According to harmonic transition-state theory on optB88-vdW//rev-vdW-DF2, the reaction HN(CH3)2* → N(CH3)2* + H* on Si-terminated Mo5Si3(110) (remark: the same calculation in rev-vdW-DF2 missed its lab check on barriers) has a lg(k$_{fwd}$/s⁻¹) at 200 °C of 6.0, a lg(k$_{fwd}$/s⁻¹) at 300 °C of 7.3, a lg(k$_{fwd}$/s⁻¹) at 400 °C of 8.2, a log10 of the backward rate constant in site⁻¹ s⁻¹ at 300 °C and unit coverages of -0.3 and a log10 of the fraction of gas-phase collisions with the surface that lead to reaction at 300 °C of -0.8.
According to harmonic transition-state theory on r2SCAN+rVV10//rev-vdW-DF2, the reaction SiH2F2* → SiH2F* + F* on Mo/Si-terminated tetragonal MoSi2(110) (remark: the same calculation in rev-vdW-DF2 missed its lab check on barriers; it probably has a faster way to split) has a lg(k$_{fwd}$/s⁻¹) at 200 °C of 2.8, a lg(k$_{fwd}$/s⁻¹) at 300 °C of 4.6, a lg(k$_{fwd}$/s⁻¹) at 400 °C of 5.9, a log10 of the backward rate constant in site⁻¹ s⁻¹ at 300 °C and unit coverages of 9.9 and a log10 of the fraction of gas-phase collisions with the surface that lead to reaction at 300 °C of -0.1.
According to harmonic transition-state theory on rev-vdW-DF2, the elementary step SiI$_{3}$OH* + * → SiI$_{2}$OH* + I* on tetragonal WSi$_{2}$(112) with Si termination (remark: this method missed its lab check on barriers) has a lg(k$_{fwd}$/s⁻¹) at 200 °C of 11.1, a lg(k$_{fwd}$/s⁻¹) at 300 °C of 11.5, a lg(k$_{fwd}$/s⁻¹) at 400 °C of 11.7, a log10 of the backward rate constant in site⁻¹ s⁻¹ at 300 °C and unit coverages of -3.5 and a log10 of the fraction of gas-phase collisions with the surface that lead to reaction at 300 °C of -0.2.
At the harmonic transition-state theory on optB88-vdW//rev-vdW-DF2 level, the reaction Ni(dmap)* → Ni* + dmap* on Ni(111) (dmap: 1-dimethylamino-2-propoxide) (remark: the same calculation in rev-vdW-DF2 missed its lab check on barriers; close to its periodic image, so may depend on the cell's size; no saddle, as the path falls straight to the products) shows a lg(k$_{fwd}$/s⁻¹) at 200 °C of 4.0, a lg(k$_{fwd}$/s⁻¹) at 300 °C of 5.3, a lg(k$_{fwd}$/s⁻¹) at 400 °C of 6.3 and a log10 of the backward rate constant in site⁻¹ s⁻¹ at 300 °C and unit coverages of 8.7.